Calculated properties

DFT (PBEsol) predicts that orthorhombic ZrTi₂V₆Mn₃ (space group Immm, orthorhombic) has a longitudinal sound speed in the polycrystalline material of 6.109 km s⁻¹, a transverse elastic wave velocity in the polycrystal of 2.728 km s⁻¹ and a Debye temperature derived from elastic moduli of 386.5 K. MACE-MPA-0 (machine-learned potential) gives TaWCr2 (space group Fm-3m) a longitudinal sound speed in the polycrystalline material of 5.401 km s⁻¹, a transverse elastic wave velocity in the polycrystal of 2.473 km s⁻¹ and a Debye temperature derived from elastic moduli of 341.1 K. DFT (PBEsol) gives monoclinic ZrNb₃Fe₄P₄ (space group Pm, monoclinic) a longitudinal sound speed in the polycrystalline material of 7.581 km s⁻¹, a transverse elastic wave velocity in the polycrystal of 4.304 km s⁻¹ and a Debye temperature derived from elastic moduli of 610.8 K. PET-OMAD-S (machine-learned potential) gives cubic Rh₃Sn (space group Pm3̄m, cubic) a longitudinal sound speed in the polycrystalline material of 5.349 km s⁻¹, a transverse elastic wave velocity in the polycrystal of 2.767 km s⁻¹ and a Debye temperature derived from elastic moduli of 375.0 K. MACE-MPA-0 (machine-learned potential) gives TaCoCuAl (space group F-43m) a longitudinal sound speed in the polycrystalline material of 5.346 km s⁻¹, a transverse elastic wave velocity in the polycrystal of 2.378 km s⁻¹ and a Debye temperature derived from elastic moduli of 335.7 K. DFT (PBEsol) gives hexagonal MoRu₂Co (space group P6̄m2, hexagonal) a longitudinal sound speed in the polycrystalline material of 6.442 km s⁻¹, a transverse elastic wave velocity in the polycrystal of 3.461 km s⁻¹ and a Debye temperature derived from elastic moduli of 486.9 K. DFT (PBEsol) gives MnPtCu2 (space group I4/mmm) a longitudinal sound speed in the polycrystalline material of 4.742 km s⁻¹, a transverse elastic wave velocity in the polycrystal of 2.385 km s⁻¹ and a Debye temperature derived from elastic moduli of 340.4 K. DFT (PBEsol) predicts that Li2B2Se3S (space group C2) has a longitudinal sound speed in the polycrystalline material of 5.154 km s⁻¹, a transverse elastic wave velocity in the polycrystal of 2.816 km s⁻¹ and a Debye temperature derived from elastic moduli of 366.3 K. Experiment gives Mg2Ge (Fm-3m) a Debye temperature of 488 K. DFT (r2SCAN) gives antifluorite Mg₂Ge a longitudinal sound speed in the polycrystalline material of 6.277 km s⁻¹, a transverse elastic wave velocity in the polycrystal of 3.997 km s⁻¹ and a Debye temperature derived from elastic moduli of 471.3 K. MACE-MPA-0 (machine-learned potential) gives cubic Y₂FeGa₆ (space group Fm3̄m, cubic) a longitudinal sound speed in the polycrystalline material of 4.465 km s⁻¹, a transverse elastic wave velocity in the polycrystal of 2.468 km s⁻¹ and a Debye temperature derived from elastic moduli of 310.7 K. DFT (PBEsol) gives monoclinic MgCdZnSeS₂ (space group C2, monoclinic) a longitudinal sound speed in the polycrystalline material of 4.630 km s⁻¹, a transverse elastic wave velocity in the polycrystal of 2.212 km s⁻¹ and a Debye temperature derived from elastic moduli of 259.8 K. PET-OMAD-S (machine-learned potential) gives cubic LiScPdSn (space group F4̄3m, cubic) a longitudinal sound speed in the polycrystalline material of 4.714 km s⁻¹, a transverse elastic wave velocity in the polycrystal of 2.543 km s⁻¹ and a Debye temperature derived from elastic moduli of 330.2 K.